First-principles data

With DFT-r2SCAN, we obtain for ordered Hf0.5Ti0.5N(10-14) surface (R-3m) a non-dissociative CO adsorption energy with the r2SCAN functional of -0.97 eV.
Calculations on HfAs(010) surface (Cmcm) with DFT-r2SCAN yield a non-dissociative CO adsorption energy with the r2SCAN functional of -2.64 eV.